Computed values

Task: estimate the r2SCAN+rVV10 result for the band of the Si-P stretch of PH2 bonded to Si (mixed with the motion of the slab's own bonds; one mode per cell) at the reacting site after the step PH3(g) → PH2* + H* (at two neighbouring top atoms (bare Si and bare Si)) on Si(111) with adsorbed H covering the rest of the surface (1.2 nm² cell) (remark: not checked against measurements; this method's intensities are noisy on Si and Ge, and weak ones by twofold or more; the product may have lower forms).
Answer: out-of-plane IR intensity per cell 1.8 km/mol

Q: What does PBEsol ΔSCF on r2SCAN geometries give for a Hf atom (bonded to 7 O at 2.07 to 2.37 Å; 5.5 Å into the amorphous HfO2 from the electrode's outer plane) in a stack of amorphous HfO2 film between (111)-oriented platinum electrodes (remark: atoms' shifts narrowly missed their lab check; one small model of the interface; the stack has a lower, rebuilt form; the oxide's binding energies are probably too high)?
A: The ΔE_B(Hf 4f) relative to HfF4 vapor (solid referred to the Fermi level, vapor to the vacuum level) is -9.04 eV.

Q: What does transition-state theory on HSE06-D3(BJ)//r2SCAN+rVV10 give for HfCl4 adsorbed on a full inhibitor layer of trichloro(propyl)silane (bound by Si(nPr)Cl3 + H* → SiC3H7Cl2* + HCl; 2.6 per nm²) on amorphous Si3N4 with 4.3 NH2 and 4.3 NH per nm² (1.16 nm² cell) (remark: not checked against measurements; one patch of a glass that a learned potential made; the slab has a lower form; with estimated vibrations)?
A: The Arrhenius parameter E_a of molecular desorption at 250 °C is 0.77 eV, the lg(k_des/s⁻¹), molecular desorption, T = 150 °C is 9.7, the lg(k_des/s⁻¹), molecular desorption, T = 250 °C is 11.4 and the lg(k_des/s⁻¹), molecular desorption, T = 350 °C is 12.6.

Task: estimate the HSE06 on r2SCAN geometries result for a Ga atom (bonded to 4 O; 2.83 Å from the defect) at an O vacancy (charge +2; the missing O was bonded to 3 Ga; nearest metals Ga at 2.6 Å, Ga at 2.8 Å, Ga at 2.8 Å, Ga at 3.0 Å and Ga at 3.2 Å) in amorphous Ga2O3 (remark: such values missed their lab check; a learned potential made the glass).
Answer: ⁷¹Ga QCC (C_Q) -18.3 MHz

Task: estimate the RPBE ΔSCF on r2SCAN+rVV10 geometries result for a C atom (bonded to 3 H and C) of intact adsorbed Pt(MeCp)Me3 on (0001) face of ruthenium with 25% of its hcp hollows filled by oxygen in a 2×2 superstructure (coverage 0.99 per nm²) (remark: not checked against measurements; partly dissociated, with a bond stretched by over 18%).
Answer: core-level C 1s binding-energy shift (relative to C bonded to 3 H and C in gaseous Pt(MeCp)Me3, after adding the adsorbate-free surface's work function) -0.74 eV

Q: What does DFT (r2SCAN) give for AlN (space group P6_3mc, #186) (wurtzite structure, in uniaxial strain normal to (11-20), lateral lattice held)?
A: The elastic strain energy per atom under a tensile strain of 18% is 321.8 meV atom⁻¹ and the elastic strain energy per atom under a tensile strain of 21% is 415.1 meV atom⁻¹.

Task: estimate the DFT (r2SCAN) result for an O atom (bonded to 2 In and 1 Zn at 1.88 to 2.07 Å) in amorphous InGaZnO4 quenched at 270 K/ps (defect-free, quenched sample 8) (remark: such values missed their lab check; a learned potential made the glass).
Answer: ¹⁷O QCC (C_Q) 5.05 MHz and asymmetry parameter η of the electric field gradient tensor 0.61

Task: estimate the optB88-vdW//r2SCAN+rVV10 result for the reaction [C2H3O2]* + MoOF4 → F* + [C2H3O2]MoOF3 at a full inhibitor layer of acetic acid (bound by AcOH + OH* → C2H3O2* + H2O; 3.4 per nm²) on a-SiO2 slab with 4.1 surface OH per nm² (1.45 nm² cell) (remark: not checked against measurements; from a constrained structure, not a true saddle; one patch of a glass that a learned potential made; the slab has a lower form).
Answer: E_TS − E(separated reactants) -0.46 eV and energy barrier with respect to the adsorbed state 0.62 eV

Q: What does hybrid DFT (HSE06) give for HfO2:Ca (Pca2₁, 3.12% cation-site substitution, 1.56% of O sites vacant for charge balance) (stress-free, one quasi-random Hf31CaO63 cell) (remark: not checked against measurements)?
A: The bulk modulus K (VRH) is 214 GPa and the VRH shear modulus is 111 GPa.

Q: What does r2SCAN+rVV10 give for wurtzite GaN co-doped with Sr (12.5% of cation sites) and Ti (12.5% of cation sites) (stress-free, one quasi-random Ga36Sr6Ti6N48 cell)?
A: The ECN of Ga is 3.9, the mean interatomic distance from Ga to its bonded neighbors is 1.956 Å, the ECN of Ti is 3.9, the mean interatomic distance from Ti to its bonded neighbors is 1.938 Å, the ECN of Sr is 4.1 and the mean interatomic distance from Sr to its bonded neighbors is 2.398 Å.

Task: estimate the PBE0-D3(BJ)//ωB97X-D3(BJ) result for gaseous Cu(OAc) (name: (acetato)copper) (remark: not checked against measurements).
Answer: vertical first electron affinity 0.89 eV, adiabatic EA with rearrangement of the anion 1.18 eV and vertical detachment energy of the rearranged negative ion 1.97 eV

Task: estimate the ωB97M-V/SMD//B3LYP-D4 with 12 explicit outer waters result for the reaction [Bi(H2O)8]³⁺ + C2H3N3 ⇌ [Bi(C2H3N3)(H2O)7]³⁺ + H2O in aqueous solution (ligand, in any protonation state: 1,2,4-triazole) (remark: this method missed its lab check; the method's mean absolute error on like measurements is 1.8 log units).
Answer: log10 of the complex formation constant at 25 °C 1.2 and standard Gibbs free energy of reaction at 25 °C -7.0 kJ mol⁻¹